DFT results

* ordered LaCuAl0.5In0.5Ga2 (space group Pmm2): vdW-DF-C09 density of states within about 0.2 eV of the Fermi level 0.285 states/eV per atom
* NpO5S, ultrathin sheet, +1.2% in-plane biaxial strain: N12 largest spin moment on one atom 1.113 μB
* PtCuAl3 (space group I4mm): PBEsol formation energy -0.5 eV per atom
* Ag2AlTi (space group Fm-3m), with the lattice vectors of TiCu2Al: PBEsol+DMFT calculated band gap 0.0 eV